r²SCAN+rVV10 predicts that a neutral Ca-on-Pt antisite defect (CaPt) in CaLaPt2Ni6B2 (P6/mmm) (supercell of 36 atoms) (remark: doubtful: the average over energy may be far from the value at the Fermi level itself, and can even change the other way) has a DOS near EF (about ±0.4 eV) of 0.375 states/eV per atom.